Simulation summary

[G0W0@ωB97X-D3(BJ)//ωB97X-D3(BJ)] gaseous TiH(iPr)3, name: hydridotriisopropyltitanium (remark: not checked against measurements): vertical ionization energy from occupied level 1 (counted from the HOMO, degenerate levels as one) = 8.6 eV, vertical ionization energy from occupied level 2 (counted from the HOMO, degenerate levels as one) = 8.6 eV, vertical ionization energy from occupied level 3 (counted from the HOMO, degenerate levels as one) = 9.9 eV, vertical ionization energy from occupied level 4 (counted from the HOMO, degenerate levels as one) = 12.0 eV, vertical ionization energy from occupied level 5 (counted from the HOMO, degenerate levels as one) = 12.3 eV, vertical ionization energy from occupied level 6 (counted from the HOMO, degenerate levels as one) = 13.6 eV
[G0W0@ωB97X-D3(BJ)//ωB97X-D3(BJ)] gaseous MoMeCl5, name: pentachloro(methyl)molybdenum (remark: not checked against measurements): vertical ionization energy from occupied level 1 (counted from the HOMO, degenerate levels as one) = 10.1 eV, vertical ionization energy from occupied level 2 (counted from the HOMO, degenerate levels as one) = 10.8 eV, vertical ionization energy from occupied level 3 (counted from the HOMO, degenerate levels as one) = 10.9 eV, vertical ionization energy from occupied level 4 (counted from the HOMO, degenerate levels as one) = 11.2 eV, vertical ionization energy from occupied level 5 (counted from the HOMO, degenerate levels as one) = 11.6 eV, vertical ionization energy from occupied level 6 (counted from the HOMO, degenerate levels as one) = 12.7 eV